Crystal; Symmetry; System; Method; Remark; Result
low-cristobalite SiO2 (101) facet terminated by single silanols at 4.9/nm²; -; "surface O atom (bonded to Si, and to W of the adsorbate; 0.1 Å below the adsorbate-free surface's top heavy atom; one of 2 alike) beside the adsorbed product of the step O-H* + O-WF5* → (O)2WF4* + HF (earlier: WF6 binds at O-H and loses F as HF), coverage = 0.61/nm2"; HSE06 ΔSCF on r2SCAN+rVV10 geometries; "its lab check passed, but had no case like this; the product may have lower forms"; "BE(O 1s) relative to E_vac of the surface prior to adsorption (single-line experimental calibration) 538.36 eV; O 1s core-level shift with respect to the substrate line 0.41 eV"
Si2N2O; Cmc21; Bi on Si's site, charge -2, spin 1/2, about C1 symmetry; DD-PBE0 on HSE06 geometries; this charge is never the stable one; "sum of Bi atomic spin populations 0.55 electrons; sum of N atomic spin populations 0.31 electrons; sum of O atomic spin populations 0.10 electrons; sum of Si atomic spin populations 0.04 electrons"
aqueous-phase reaction of HF plus H3O⁺ with the gallium silicate model cluster Ga(OH)2(H2O)–OSi(OH)3 that breaks the Ga–O bond; -; 3 more waters included explicitly, 1 mol dm⁻³ etchant with its components already associated, metal first takes up the new ligand; LC-ωPBE-D3(BJ)/SMD//B3LYP-D4; "this method missed its lab check; the change with temperature is unreliable; the metal has fewer neighbors than in many solids, so may react far more easily than its film; the metal may hold too few waters; ωB97M-V's barriers on metals are below measured ones; forms with a further bridge, which can be much lower, were left out"; log10 of the Eyring rate constant per bond (s⁻¹) at 80 °C and 1 M preassociated etchant 6.1
nitrogen vacancy with an added hydrogen atom near the interface of Al2SiO5 deposited on GaN(0001); -; 1.5 Å inside GaN from interface 1, Al2SiO5/GaN on the (0001) Ga face; HISS; "one site in one model; one charge is only metastable; the passivant doesn't stay bonded at the defect; includes a wider rearrangement of the stack; its depth differs with its charge; the same calculation in HSE06 missed its lab check"; (0/-1) charge transition level above the VBM of GaN 4.23 eV
reaction Co(acac)2(g) + 2 SiH2I2(g) → CoSi2(s) + 3/2 CH3CCC(CH3)O(g) + 5/2 CO(g) + 5/2 H2(g) + 4 HI(g); -; acac: acetylacetonate; optB88-vdW//rev-vdW-DF2; this method missed its lab check, putting depositions too far uphill; "ΔE_rxn (electronic) 7.89 eV; ΔrG at 200 °C, pi = 1 bar for every gas 1.69 eV; ΔrG at 300 °C, pi = 1 bar for every gas 0.59 eV; ΔrG at 400 °C, pi = 1 bar for every gas -0.51 eV"
Al; Fm-3m; Ag at a substitutional site; DFT-r2SCAN; -; "atomic magnetic moment of silver 0 μ_B; Ω_rel 1.5 Å³; closest Ag-Al contact 2.84 angstrom"
the reaction Al(CH3CH(CH2)CH3)(EtCp)* → Al(EtCp)* + CH3CH(CH2)CH3* on Al-terminated Ni2Al3(10-11); -; -; harmonic transition-state theory on r2SCAN+rVV10//rev-vdW-DF2; the same calculation in rev-vdW-DF2 missed its lab check on barriers; log10(k_rev/s⁻¹) at 300 °C, per site at unit coverages 4.0
ZrHfO4; Pc; complex formed by an O vacancy defect and substitutional Sc on the Hf site, polar o-phase, (001) planes stacked Hf/Zr/Hf/Zr, q = -1, O site with 2 × d(Hf–O) of 2.13–2.25 Å and 2 × d(Zr–O) of 2.13–2.26 Å; DFT-r2SCAN; the vacancy's electrons may be shared out unevenly; "net Bader charge of one oxygen atom located 2.0 Å from the centre of the defect -1.36 e; mean Bader charge per atom for 2 O atoms lying 2.1 Å from the defect center -1.35 e; net Bader charge of one zirconium atom located 2.7 Å from the centre of the defect 2.42 e; net Bader charge of one hafnium atom located 2.7 Å from the centre of the defect 2.11 e; mean Bader charge per atom for 2 O atoms lying 2.9 Å from the defect center -1.33 e; net Bader charge of one zirconium atom located 2.9 Å from the centre of the defect 2.31 e"
amorphous In-Zn mixed oxide with a molar In-to-Zn ratio of 5:1; -; metal atom (of those within 4 Å) whose 1s level changes most at an O vacancy (charge +2); r2SCAN ΔSCF; "not checked against measurements; a learned potential made the glass; some sites aren't minima in HSE06; some sites include a lasting rearrangement of the glass"; In 3d ΔBE spread (1σ over the 28 selected sites that are In) 0.27 eV
N_O centre near the interface of Al2O3-capped Al0.25Ga0.75N(0001); -; interface 2, Al0.25Ga0.75N (000-1) (N face)/amorphous Al2O3, d = 1.7 Å into the Al2O3, site bonded to 3 Al atoms; DFT-HSE06; one site in one model; "net spin magnetic moment in charge state +3 0.00 μ_B; nearest-neighbor distance of the N atom, to O, charge state +3 1.209 angstrom; IAO partial charge on N (charge state +3) -0.13 e"
hydroxylated α-Al2O3(0001), with 15.3 bridging OH per nm²; -; band of the Al-O stretch of OH bonded to two Al (one mode per cell) at the reacting site after the step O-H* + SiCl4 → O-SiCl3* + HCl, 1.4 nm² cell; rev-vdW-DF2; "not checked against measurements; the product may have lower forms; less sure, as it couples to atoms that were held"; per-cell infrared absorption intensity for light polarized normal to the surface 24 km/mol
MgO; Fm-3m; Ga on Mg's site next to Na on Mg's site, in its lowest form at each charge; DD-r2SCAN; "the pair may not be bound; not checked against measurements"; "(0/-2) transition level above the valence band 7.64 eV; pressure coefficient of the (0/-2) charge transition level with respect to the valence band edge 57 meV/GPa; rate of change with pressure of EC − ET for the (0/-2) level 8 meV/GPa"
monoclinic HfO2; P21/c; Si on Hf's site next to interstitial H, net spin 0 μB at charge +1 and 1 μB at charge 0; HSE06 + one-dimensional multiphonon theory; "one charge is never the lowest (negative U); one vibration describes it poorly; the host also self-traps holes; such values missed their lab check badly, and real capture can be far faster"; "hole trapping cross-section at 300 K, direct multiphonon mechanism, trap charge 0 before capture 9.8e-23 cm²; hole trapping cross-section at 150 K, direct multiphonon mechanism, trap charge 0 before capture 1.7e-23 cm²; hole trapping cross-section at 450 K, direct multiphonon mechanism, trap charge 0 before capture 6.9e-22 cm²; direct multiphonon hole capture coefficient at 300 K for the defect in charge state 0 6.4e-16 cm³/s; activation energy of the hole capture cross section near 300 K for charge state 0 0.10 eV"
Nb4N3; I4/mmm; Sc on Nb's site, the lowest of the inequivalent sites, rich limits set by the pure elements or spontaneous vacancies, ignoring other compounds; PBEsol on r2SCAN geometries; not checked against measurements; "defect formation energy of dissolved Sc, Nb-rich chemical potentials, bulk Sc reference -1.53 eV; defect formation energy of dissolved Sc, N-rich chemical potentials, bulk Sc reference -3.57 eV"
clean W(110) surface; -; "band of the C-H stretch of CH bonded to two C and two W (mixed with the C-H stretch of CH bonded to two C and W; 2 modes per cell) at the reacting site after the step RuCp2 → Ru(C5H5)* + C5H5*, 1.1 nm² per periodic cell"; rev-vdW-DF2; "not checked against measurements; the product may have lower forms"; per-cell infrared absorption intensity for light polarized normal to the surface 0.1 km/mol
bromine-modified silicon (100) (starting surface: clean, p(2×2) asymmetric dimers, amount added: 1.7 atoms/nm²); -; recoil ejection of SiBr from the surface, 16.93 eV of recoil energy imparted along the outward normal to the entire SiBr moiety, attached via 3 Si–Si bonds with its Si lying 2.08 Å beneath the topmost atom, 1.18 nm² simulation cell, 0 K, single run; r2SCAN molecular dynamics; -; "increase in potential energy at t = 77.82 fs 8.02 eV; increase in potential energy at t = 91.34 fs 8.48 eV; increase in potential energy at t = 104.44 fs 8.45 eV"
A-La2O3; -; substitutional Fe on the La site, charge 0, spin 5/2, about C3v symmetry, nucleus: O with 5 La at 2.41 to 2.82 Å, 3.53 Å from the atom with the most spin, mean of 3 alike; r2SCAN on HSE06 geometries; in a test radical the isotropic part was over 25% off the all-electron value; "¹⁷O isotropic hyperfine coupling constant -0.09 MHz; anisotropic part b of the ¹⁷O hyperfine interaction (A∥ = a_iso + 2b) -0.29 MHz"
bixbyite In2O3; Ia-3; Ag on In's site, on the In site with 6 O neighbours at a mean 2.19 Å, net spin 1 μB at charge +1 and 0 μB at charge 0, in a metastable form at charge +1; HISS; "the host also self-traps holes; such barriers missed their lab check, and real ones can be far lower"; Marcus barrier for valence-band hole capture by the 0 charge state 0.00 eV
a free-standing (110) film of 10 cation layers cut from zinc blende (F-43m) GaN; -; indexed on a 4.5 × 4.5 × 4.5 Å cell, 2×2 cell, with 3 HF taken up on each face per 57 Å² cell; LDA on r2SCAN+rVV10 geometries; "not checked against measurements; sensitive to the arrangement of H"; vacuum-level difference ΔE_vac between the two sides (absolute value) 0.01 eV
GaAs; -; substitutional Zr on the Ga site, spin-polarized, total moment 0 μB at charge state +1 and 1 μB at charge state 0; HISS; this method missed its lab check; "(+1/0) donor level above the valence band 1.11 eV; (+1/0) donor level below the conduction band 0.61 eV"
CH2CHC adsorbed on the Pt (111) facet; -; -; rev-vdW-DF2; -; "Bader charge on the adsorbate (net) -0.13 e; work function change upon adsorption at one adsorbate per 1.29 nm² -0.51 eV; maximum harmonic vibrational wavenumber of the adsorbate 3039 1/cm"
surface step AlH3Cl* + RuCl3* → RuHCl3* + AlH2Cl* on the Al/Ru-terminated (110) face of RuAl; -; -; optB88-vdW//rev-vdW-DF2; "the same calculation in rev-vdW-DF2 missed its lab check; the path may rise further; only an estimate, as no saddle converged"; barrier height from the separately adsorbed reactants 0.06 eV
amorphous Ga-Zn mixed oxide with a molar Ga-to-Zn ratio of 2:1; -; "O atom (bonded to 2 Ga and 1 Zn; 3.48 Å from the defect) at an O vacancy holding two H (charge +2; as one H on metal and a hydroxyl; the missing O was bonded to 2 Ga and 1 Zn; nearest metals Zn at 1.7 Å, Ga at 1.8 Å, Ga at 3.1 Å, Ga at 3.3 Å and Ga at 3.3 Å)"; HSE06 on r2SCAN geometries; "such values missed their lab check; a learned potential made the glass; includes a lasting rearrangement of the glass"; ¹⁷O quadrupolar coupling constant C_Q 5.29 MHz
IrSi; Pnma; Br diffusing interstitially, kick-out configuration with Br in place of Si at the energy minimum, transport along the fastest axis [010], HBr/H2 atmosphere with 1 bar of each gas, hypothetical dilute solution with no compound forming; r2SCAN+rVV10 + harmonic transition-state theory on rescaled r2SCAN geometries and vibrations; "not checked against measurements; the lowest interstitial has a host atom off its site, which may take a high barrier to reach; the small cell strains the interstitial, raising its energy; the small cell strains the saddle, raising its energy"; "log₁₀[Φ/(atoms m⁻¹ s⁻¹)] at 100 °C -89.0; log₁₀[Φ/(atoms m⁻¹ s⁻¹)] at 400 °C -41.8; log₁₀[Φ/(atoms m⁻¹ s⁻¹)] at 800 °C -19.8"